Calculations on gaseous IrCp(thf)⁻ (quartet, in loosely held pieces, anion of: (cyclopentadienyl)(tetrahydrofuran)iridium) with ωB97M-V//ωB97X-D3(BJ) (remark: a ground state's spin is unsure) yield a ΔE_elec (doublet − quartet) of 0.12 eV.